Calculated properties

1. LiH6AsO6 [P3], gap: HSE06, wavelength: 589, thickness: 500: r2SCAN+rVV10 with independent particles and HSE06's gap, where absorption reaches 1 per μm (remark: by direct transitions alone, 0.47 eV above the indirect gap) photon energy at which the absorption coefficient reaches 1 μm⁻¹ 6.56 eV
2. CdSnSeBr2 [Cmcm], gap: G0W0, wavelength: 589, thickness: 500: r2SCAN+rVV10 with independent particles and G0W0's gap, where absorption reaches 1 per μm (remark: by direct transitions alone, 0.18 eV above the indirect gap) photon energy at which the absorption coefficient reaches 1 μm⁻¹ 3.46 eV
3. CuSi2P3 [Cc], gap: HSE06, wavelength: 589, thickness: 500: r2SCAN with independent particles and HSE06's gap, where absorption reaches 1 per μm photon energy at which the absorption coefficient reaches 1 μm⁻¹ 1.88 eV
4. RbAg$_2$VS$_4$ [No. 40], gap: HSE06, wavelength: 589, thickness: 500: r2SCAN+rVV10 with independent particles and HSE06's gap, where absorption reaches 1 per μm (remark: by direct transitions alone, 0.21 eV above the indirect gap) photon energy at which the absorption coefficient reaches 1 μm⁻¹ 2.11 eV
5. bismuth telluroiodide (BiTeI) [No. 156], gap: HSE06, wavelength: 589, thickness: 500: r2SCAN+D4 with independent particles and HSE06's gap, where absorption reaches 1 per μm (remark: by direct transitions alone, 0.08 eV above the indirect gap) photon energy at which the absorption coefficient reaches 1 μm⁻¹ 1.81 eV
6. Y2Cu2SeS3 [P-1], gap: HSE06, wavelength: 589, thickness: 500: r2SCAN+D4 with independent particles and HSE06's gap, where absorption reaches 1 per μm photon energy at which the absorption coefficient reaches 1 μm⁻¹ 2.02 eV
7. ZnSc$_2$S$_4$ [No. 227], gap: G0W0, wavelength: 480, thickness: 500: r2SCAN+rVV10 with independent particles and G0W0's gap, where absorption reaches 1 per μm (remark: 1.06 eV above the gap) photon energy at which the absorption coefficient reaches 1 μm⁻¹ 3.11 eV
8. Cs2Rb2BiH [Cmc21], gap: HSE06, wavelength: 589, thickness: 500: r2SCAN+rVV10 with independent particles and HSE06's gap, where absorption reaches 1 per μm (remark: by direct transitions alone, 0.23 eV above the indirect gap) photon energy at which the absorption coefficient reaches 1 μm⁻¹ 1.26 eV
9. cubic barium fluoride [No. 225], gap: HSE06, wavelength: 220, thickness: 500: r2SCAN with independent particles and HSE06's gap, where absorption reaches 1 per μm (remark: by direct transitions alone, 0.12 eV above the indirect gap) photon energy at which the absorption coefficient reaches 1 μm⁻¹ 8.88 eV
10. CsNaSnSe$_3$ [No. 63], gap: HSE06, wavelength: 589, thickness: 500: r2SCAN+rVV10 with independent particles and HSE06's gap, where absorption reaches 1 per μm (remark: by direct transitions alone, 0.21 eV above the indirect gap) photon energy at which the absorption coefficient reaches 1 μm⁻¹ 1.61 eV
11. MgZrN2 [I41/amd], gap: HSE06, wavelength: 589, thickness: 500: r2SCAN with independent particles and HSE06's gap, where absorption reaches 1 per μm photon energy at which the absorption coefficient reaches 1 μm⁻¹ 2.62 eV
12. AlSiP [No. 62], gap: HSE06, wavelength: 589, thickness: 500: r2SCAN with independent particles and HSE06's gap, where absorption reaches 1 per μm (remark: by direct transitions alone, 0.78 eV above the indirect gap) photon energy at which the absorption coefficient reaches 1 μm⁻¹ 2.29 eV
13. Sr$_2$Cd$_2$P$_2$Te [No. 166], gap: HSE06, wavelength: 589, thickness: 500: r2SCAN+rVV10 with independent particles and HSE06's gap, where absorption reaches 1 per μm photon energy at which the absorption coefficient reaches 1 μm⁻¹ 1.82 eV
14. HfTi2N3Br3 [Pmmn], gap: HSE06, wavelength: 589, thickness: 500: r2SCAN+D3 with independent particles and HSE06's gap, where absorption reaches 1 per μm photon energy at which the absorption coefficient reaches 1 μm⁻¹ 1.52 eV
15. LaNb$_3$O$_6$ [No. 8], gap: HSE06, wavelength: 589, thickness: 500: r2SCAN with independent particles and HSE06's gap, where absorption reaches 1 per μm (remark: by direct transitions alone, 0.19 eV above the indirect gap) photon energy at which the absorption coefficient reaches 1 μm⁻¹ 2.36 eV
16. Hf7O8N4 [P1], gap: HSE06, wavelength: 589, thickness: 500: r2SCAN+rVV10 with independent particles and HSE06's gap, where absorption reaches 1 per μm (remark: by direct transitions alone, 0.12 eV above the indirect gap) photon energy at which the absorption coefficient reaches 1 μm⁻¹ 4.74 eV
17. KSc$_2$InSe$_4$ [No. 10], gap: HSE06, wavelength: 589, thickness: 500: r2SCAN with independent particles and HSE06's gap, where absorption reaches 1 per μm (remark: by direct transitions alone, 0.91 eV above the indirect gap) photon energy at which the absorption coefficient reaches 1 μm⁻¹ 1.96 eV
18. thallium bismuth selenide (TlBiSe$_2$) [No. 166], gap: HSE06, wavelength: 589, thickness: 500: r2SCAN+rVV10 with independent particles and HSE06's gap, where absorption reaches 1 per μm photon energy at which the absorption coefficient reaches 1 μm⁻¹ 0.99 eV
19. magnesium cobalt hydride (Mg$_2$CoH$_5$) [No. 107], gap: HSE06, wavelength: 589, thickness: 500: r2SCAN with independent particles and HSE06's gap, where absorption reaches 1 per μm (remark: by direct transitions alone, 1.62 eV above the indirect gap) photon energy at which the absorption coefficient reaches 1 μm⁻¹ 2.65 eV
20. double perovskite Cs2AgGaBr6 [Fm-3m], gap: HSE06, wavelength: 589, thickness: 500: r2SCAN+rVV10 with independent particles and HSE06's gap, where absorption reaches 1 per μm (remark: 0.81 eV above the gap) photon energy at which the absorption coefficient reaches 1 μm⁻¹ 1.86 eV
21. hexagonal perovskite Ba$_5$Ta$_4$O$_{15}$, gap: G0W0, wavelength: 589, thickness: 500: r2SCAN with independent particles and G0W0's gap, where absorption reaches 1 per μm (remark: 0.42 eV above the gap) photon energy at which the absorption coefficient reaches 1 μm⁻¹ 5.51 eV
22. La2Se3 [P-3m1], gap: HSE06, wavelength: 589, thickness: 500: r2SCAN with independent particles and HSE06's gap, where absorption reaches 1 per μm (remark: by direct transitions alone, 0.15 eV above the indirect gap) photon energy at which the absorption coefficient reaches 1 μm⁻¹ 2.68 eV
23. beta-tetraphosphorus pentasulfide, gap: HSE06, wavelength: 589, thickness: 500: r2SCAN+D4 with independent particles and HSE06's gap, where absorption reaches 1 per μm photon energy at which the absorption coefficient reaches 1 μm⁻¹ 3.22 eV
24. LiAg$_2$IrF$_6$ [No. 148], gap: HSE06, wavelength: 589, thickness: 500: r2SCAN with independent particles and HSE06's gap, where absorption reaches 1 per μm (remark: by direct transitions alone, 0.53 eV above the indirect gap) photon energy at which the absorption coefficient reaches 1 μm⁻¹ 3.58 eV
25. lithium metaborate (LiBO$_2$) [No. 33], gap: HSE06, wavelength: 589, thickness: 500: r2SCAN with independent particles and HSE06's gap, where absorption reaches 1 per μm (remark: by direct transitions alone, 0.47 eV above the indirect gap) photon energy at which the absorption coefficient reaches 1 μm⁻¹ 10.51 eV
26. Ca2HgTeO6 [P-1], gap: HSE06, wavelength: 589, thickness: 500: r2SCAN with independent particles and HSE06's gap, where absorption reaches 1 per μm photon energy at which the absorption coefficient reaches 1 μm⁻¹ 3.90 eV
27. sodium manganese trifluoride (NaMnF$_3$) [No. 70], gap: HSE06, wavelength: 589, thickness: 500: r2SCAN+U with independent particles and HSE06's gap, where absorption reaches 1 per μm (remark: by direct transitions alone, 1.29 eV above the indirect gap) photon energy at which the absorption coefficient reaches 1 μm⁻¹ 5.88 eV
28. mixed-valence perovskite CsAuI$_3$, gap: HSE06, wavelength: 589, thickness: 500: r2SCAN+rVV10 with independent particles and HSE06's gap, where absorption reaches 1 per μm (remark: by direct transitions alone, 0.03 eV above the indirect gap) photon energy at which the absorption coefficient reaches 1 μm⁻¹ 0.80 eV
29. Cs$_2$TiS$_3$ [No. 63], gap: HSE06, wavelength: 589, thickness: 500: r2SCAN+rVV10 with independent particles and HSE06's gap, where absorption reaches 1 per μm photon energy at which the absorption coefficient reaches 1 μm⁻¹ 2.23 eV
30. Ca$_3$In$_2$As$_4$ [No. 58], gap: G0W0, wavelength: 589, thickness: 500: r2SCAN with independent particles and G0W0's gap, where absorption reaches 1 per μm photon energy at which the absorption coefficient reaches 1 μm⁻¹ 1.24 eV
31. Na$_5$Co$_2$F$_{12}$ [No. 1], gap: own, wavelength: 589, thickness: 500: r2SCAN+U with independent particles and r2SCAN+U's gap, where absorption reaches 1 per μm (remark: by direct transitions alone, 0.13 eV above the indirect gap) photon energy at which the absorption coefficient reaches 1 μm⁻¹ 1.40 eV
32. Al$_3$CrO$_6$ [No. 146], gap: HSE06, wavelength: 589, thickness: 500: r2SCAN+U with independent particles and HSE06's gap, where absorption reaches 1 per μm (remark: by direct transitions alone, 0.08 eV above the indirect gap) photon energy at which the absorption coefficient reaches 1 μm⁻¹ 5.70 eV